Calculated properties

orthorhombic WVN₂ in No. 25, uniaxially strained by -2.4% along [001], zero transverse strain
functional: PBE
near-Fermi-level density of states (DOS, window half-width ≈ 0.2 eV): 0.471 states/eV per atom
average Fermi velocity: 3.996 10⁵ m/s
E_strained − E_unstrained: 11.88 meV per atom
uniaxial stress (tension positive): -16.52 GPa

tetragonal NbTiCN in No. 123
functional: rSCAN
near-Fermi-level density of states (DOS, window half-width ≈ 0.2 eV): 0.380 states/eV per atom
average Fermi velocity: 7.274 10⁵ m/s

rhombohedral GaCuO₂ in No. 160
functional: LDA
near-Fermi-level density of states (DOS, window half-width ≈ 0.2 eV): 0.341 states/eV per atom
average Fermi velocity: 1.843 10⁵ m/s

trigonal Sn₂NbS₆ in No. 164, pressure: 3 GPa
functional: LDA+SOC
near-Fermi-level density of states (DOS, window half-width ≈ 0.2 eV): 0.259 states/eV per atom

GaMo₂C MAX phase, +1.5% (0001) biaxial strain
functional: PBEsol
near-Fermi-level density of states (DOS, window half-width ≈ 0.2 eV): 0.569 states/eV per atom
E_strained − E_unstrained: 3.223 meV per atom
mean in-plane stress σ∥ (positive = tensile): 3.113 GPa

B2 AlRh in No. 221
functional: PBEsol
near-Fermi-level density of states (DOS, window half-width ≈ 0.2 eV): 0.266 states/eV per atom
average Fermi velocity: 5.694 10⁵ m/s
G_VRH: 100.4 GPa
Young's modulus E in the Hill approximation: 260.5 GPa
C11: 315.9 GPa
C12: 162.5 GPa

tetragonal CdSiSb₂ in No. 123
functional: PBE
near-Fermi-level density of states (DOS, window half-width ≈ 0.2 eV): 0.474 states/eV per atom

PdNiP in P-62m
functional: LDA
near-Fermi-level density of states (DOS, window half-width ≈ 0.2 eV): 0.628 states/eV per atom